## NiPd3Cu3H3 (space group I4mm, no. 107)
r2SCAN+rVV10 results
density: 9.89 g/cm³
energy above the convex hull of competing phases: 46 meV per atom
cohesive energy per atom: 3.81 eV/atom
total DOS at the Fermi energy: 0.27 per eV per atom

## Hf4NbN5 (space group I4/m, no. 87)
DFT (r2SCAN) results
density: 12.72 g/cm³
energy above the convex hull of competing phases: 47 meV per atom
cohesive energy per atom: 7.34 eV/atom
total DOS at the Fermi energy: 0.22 per eV per atom

## Ta3Ru2 (space group P4/m)
DFT (PBEsol) results
density: 15.63 g/cm³
energy above the convex hull of competing phases: 29 meV per atom
total DOS at the Fermi energy: 0.79 per eV per atom

## L-antimony(III) oxyfluoride
r2SCAN+D4 results
density: 5.30 g/cm³